Calculations on Os on N's site in WN (space group Pm-3m) (rich limits set by the pure elements or spontaneous vacancies, ignoring other compounds) with PBEsol on r2SCAN geometries (remark: not checked against measurements) yield a solution energy (W-rich, Os from bulk Os) of 2.32 eV and a solution energy (N-rich, Os from bulk Os) of 3.41 eV. With r2SCAN+rVV10 on rescaled r2SCAN geometries, we obtain for B trapped at a vacancy of Ta in Ta2N (space group P-31m) (B next to 5 Ta and 2 N, including the vacancy's formation, B taken from B2H6 with release of H2, removed Ta referred to the pure element) (remark: not checked against measurements; a site further from the vacancy may bind it more) a solution energy (without zero-point energy) of 2.77 eV and a solution energy (with zero-point energy from r2SCAN) of 2.44 eV. With RPBE on r2SCAN geometries, we obtain for Ti-site La (La_Ti) in titanium monosilicide (space group Pnma) (remark: not checked against measurements) a solution energy (against bulk La and bulk Ti) of 2.91 eV. With r2SCAN, we obtain for chlorine trapped by the silicon vacancy in palladium silicide (space group P-62m) (the lowest of the inequivalent Si sites, Cl coordinated by 9 Pd, vacancy formation included, Cl supplied by HCl releasing H2, removed Si to the pure element) (remark: not checked against measurements) a solution energy (without zero-point energy) of 3.06 eV and a solution energy (with zero-point energy) of 3.04 eV. With HSE06 on r2SCAN geometries, we obtain for an extra Ti atom in fluorosilicate glass (SiOF) with 7% F (charge state +2, EF at midgap, averaged over the lowest-energy site of each cell) (remark: not checked against measurements; the glass is a bond-switching model) a solution energy (against a free Ti atom) of -3.68 eV. With optB86b-vdW on r2SCAN geometries, we obtain for Si-site vanadium in pentatitanium trisilicide (space group P63/mcm) (remark: not checked against measurements) a solution energy (against bulk V and bulk Si) of 2.93 eV. Calculations on one H2O molecule in amorphous LaAlO3 network (lowest-energy solute site in one amorphous cell, centred 2.28 Å from the nearest atom of the solute-free host, minimum solute–host separation r(H–O) = 1.51 Å) with r2SCAN on r2SCAN+rVV10 geometries (remark: not checked against measurements; a learned potential made the glass; for the intact gas, which may also react with the glass; a structure isn't fully relaxed) yield a solution energy (from the free gas, negative if bound) of -0.96 eV. Calculations on oxygen trapped by the silicon vacancy in cobalt disilicide (space group Fm-3m) (O coordinated by 1 Si and 2 Co, vacancy formation energy included, O referenced to O2 gas and removed Si to elemental Si) with r2SCAN (remark: not checked against measurements) yield a solution energy (without zero-point energy) of 0.88 eV and a solution energy (with zero-point energy) of 0.92 eV. Calculations on amorphous Si3N4 with one added Pd atom (charge state +2, EF at midgap, averaged over the lowest-energy site of each cell) with HSE06 on r2SCAN geometries (remark: not checked against measurements; a learned potential made the glass; the guest binds to a flaw of the glass in some cells; the glass settled further in some cells) yield a solution energy (against a free Pd atom) of -0.16 eV. With PBEsol on rescaled r2SCAN geometries, we obtain for Ar at an interstitial site (Ar_i) in ruthenium oxide (space group P42/mnm) (most stable interstitial site, Ar with 7 O + 1 Ru neighbours, Ru host atoms relaxed away from ideal sites, relative to a free Ar atom) (remark: not checked against measurements; run without spin, though r2SCAN would give the crystal moments; the small cell strains the interstitial, raising its energy) a solution energy (without zero-point energy) of 8.19 eV and a solution energy (with zero-point energy from r2SCAN) of 8.25 eV. Calculations on interstitial Cr in a-SiN:H with 20 at.% H (charge state +1, EF at midgap, averaged over the lowest-energy site of each cell) with HSE06 on r2SCAN geometries (remark: not checked against measurements; the glass is a bond-switching model; the guest binds to a flaw of the glass in some cells) yield a solution energy (against a free Cr atom) of -1.75 eV. Calculations on one CH4 molecule in amorphous TiSi2O6 network (lowest-energy solute site in one amorphous cell, centred 2.75 Å from the nearest atom of the solute-free host, minimum solute–host separation r(H–O) = 2.48 Å) with r2SCAN+rVV10 (remark: not checked against measurements; a learned potential made the glass; bonds of the glass change; counted from a lower form of the glass) yield a solution energy (from the free gas, negative if bound) of 0.00 eV and a zero-point correction to the solution energy of 0.10 eV. Calculations on Cr on Si's site in Mo3Si (space group Pm-3n) (rich limits set by the pure elements or spontaneous vacancies, ignoring other compounds) with PBEsol on r2SCAN geometries (remark: not checked against measurements) yield a solution energy (Mo-rich, Cr from bulk Cr) of 0.74 eV and a solution energy (Si-rich, Cr from bulk Cr) of 2.22 eV. Calculations on Ti-site Cd (Cd_Ti) in Ti2AlN (space group P63/mmc) with optB86b-vdW on r2SCAN geometries (remark: not checked against measurements) yield a solution energy (against bulk Cd and bulk Ti) of 3.54 eV. Calculations on Mo-site Fe (Fe_Mo) in molybdenum phosphide (space group P-6m2) with r2SCAN (remark: not checked against measurements) yield a solution energy (against bulk Fe and bulk Mo) of 1.41 eV. Calculations on Al-site Zr (Zr_Al) in scandium trialuminide (space group Pm-3m) (chemical-potential range limited by precipitation of the pure elements or by vacancies forming spontaneously, without other compounds as competing phases) with PBEsol on r2SCAN geometries (remark: not checked against measurements) yield a solution energy (Al-rich, Zr from bulk Zr) of 1.11 eV and a solution energy (Sc-rich, Zr from bulk Zr) of 0.48 eV.